First-principles data

With PBEsol, we obtain for Pb6Te3SeBr4 (space group #1) a V/N of 35.5 Å^3/atom.
Calculations on the Mg-Pd-Au compound Mg8PdAu2 (space group #71) with PBEsol (remark: without LO-TO splitting) yield a top zone-centre optical mode of 305 1/cm.
With PBEsol, we obtain for Ba incorporated on the Nb sublattice in niobium oxide (NbO) (space group #221) (1 out of 12) a mean density of states in a window of roughly ±0.4 eV centred on EF of 0.372 states/eV per atom.
Calculations on I incorporated on the Se sublattice (next to 4 In) in magnesium manganese indium selenide (MgMnIn4Se8) (space group #160) (1 out of 16) with LDA (remark: not the ground state) yield a mean density of states in a window of roughly ±0.4 eV centred on EF of 0.142 states/eV per atom, a spin polarization P close to the Fermi level of -3.72 %, a net magnetic moment of the simulation cell (spin only) of 9.499 μ_B and a largest atomic spin magnetic moment of 4.575 μ_B.
With r²SCAN, we obtain for Ge substituting for Al in CsAlTe2 (space group I4/mcm) (1 in 8) a calculated widest gap in the density of states around EF of 1.036 eV and a calculated E_LUMO − E_HOMO of 0.265 eV.
With r2SCAN+D3(BJ), we obtain for Al2Se2S3 (space group #12) an average nearest-neighbor distance around Se (CN = 3) of 2.484 Å.
Calculations on Mg incorporated on the Co sublattice in cobalt aluminum silicide (Co2AlSi2) (space group #164) (1 out of 12) with r²SCAN yield a unit cell dimension a of 3.950 Å, a unit-cell edge length c of 4.613 Å, an average distance from the dopant site to its 11 nearest neighbors of 2.616 Å and a per-atom volume change ΔV/V0 of 3.590 %.
Calculations on In substituting for Si (8-fold site) in Sc2Pt4AlSi3 (space group P-4m2) (1 in 12) with r2SCAN+SOC yield a ΔE_sub of 0.98 eV.
Calculations on a neutral vacant Al site in calcium rhodium aluminum silicide (Ca2Rh4AlSi3) (space group #115) (supercell size: 40 atoms) with PBEsol yield a mean density of states in a window of roughly ±0.4 eV centred on EF of 0.403 states/eV per atom.
Calculations on NbW3Co4Ge4 (space group Pm) with r²SCAN yield a theoretical density of 12.15 g/cm3, an average nearest-neighbor distance ⟨dNN⟩ of 2.402 Å, a unit cell dimension a of 6.193 Å, a cell parameter along the b axis of 3.660 Å, a unit-cell edge length c of 7.058 Å and a conventional unit cell angle β of 90.58 degrees.
Calculations on the (100) surface of YHOSe (space group #11) (10.3 Å thick film) with LDA yield an ionization potential of 5.37 eV.
With HSE06, we obtain for the (010) surface of Ga2NP (space group #8) (8.8 Å thick film) a calculated minimum direct energy gap of 1.373 eV.